Computed values

According to LC-ωPBE-D3(BJ)/SMD//B3LYP-D4, aqueous-phase Si–O bond scission in the SiO2 cluster model Si(OSiH3)3-OH by HF in the presence of H3PO4 (associative route in 1 M pre-associated etchant with 3 extra explicit solvent waters) (remark: this method missed its lab check) has a relative Gibbs energy of the post-reaction complex (25 °C, separated reactants as zero) of 24.1 kJ/mol.
At the binary-encounter-Bethe (BEB) theory on Hartree-Fock orbitals with an ωB97M-V threshold level, gaseous InCl3(AsH3) (name: (arsine)trichloroindium) (remark: not checked against measurements) shows a ⟨σ_ion v⟩ for Maxwellian electrons at kT_e = 2 eV of 2.9e-16 m³/s, a ⟨σ_ion v⟩ for Maxwellian electrons at kT_e = 3 eV of 3e-15 m³/s, a ⟨σ_ion v⟩ for Maxwellian electrons at kT_e = 5 eV of 2.2e-14 m³/s and a ⟨σ_ion v⟩ for Maxwellian electrons at kT_e = 10 eV of 1.2e-13 m³/s.
According to CCSD(T)//ωB97X-D3(BJ), the gas-phase dissociative ionization e⁻ + AlMe(tBu) → AlMe + tBu⁺ + 2 e⁻ (remark: not checked against measurements) has a minimum energy thermochemically required for the reaction at 0 K of 8.13 eV.
At the r²SCAN with HSE06 band edges level, fluorine replacing oxygen in Hf1 O4 Si1 (space group I41/amd) (chemical potentials referenced to the elemental phases) (remark: not checked against measurements) shows a defect formation enthalpy with the Fermi energy at midgap of 0.43 eV and an energetically most favorable charge state, Fermi level halfway between VBM and CBM of 1 e.